First-principles data

Ti2AlN (P63/mmc), H trapped at a vacancy of Ti, H next to 1 Al and 2 Ti by r2SCAN → nearest H–Al separation 1.69 Å, nearest H–Ti separation 1.89 Å, d(H–nearest occupied ideal Al site) 1.61 Å, separation between the hydrogen atom and the closest vacant titanium lattice site 1.7 Å
interstitial H at the Σ3 (112)[1-10] symmetric tilt grain boundary in L12 Al3Sc, 1.22 solute atoms per nm² by r2SCAN → nearest-neighbour H–Al spacing (minimum) 1.85 Å, nearest-neighbour H–Sc spacing (minimum) 1.95 Å, Bader partial charge on the H solute -0.89 e, expansion normal to the boundary relative to the clean boundary 0.04 Å
Al (Fm-3m), Ru-H pair (Ru on Al's site and interstitial H), 108-site supercell, 1.68 Å apart, sharing 4 host neighbours, H beside 5 Al by r2SCAN → nearest H–Al separation 2.05 Å
AlCTa2 (P63/mmc, #194), H_i diffusion, at the highest saddle for diffusion within the (001) plane, H next to 2 Al and 1 Ta by r2SCAN → nearest H–Al separation 1.83 Å, nearest H–Ta separation 1.83 Å, distance from H to the nearest ideal Al lattice site 1.64 Å, H jump distance 2.11 Å
AlSc (Pm-3m, #221), H at a vacancy trap on the Sc sublattice, H next to 2 Al and 3 Sc by r2SCAN → nearest H–Al separation 1.90 Å, nearest H–Sc separation 2.12 Å, d(H–nearest occupied ideal Al site) 1.70 Å, separation between the hydrogen atom and the closest vacant scandium lattice site 2.6 Å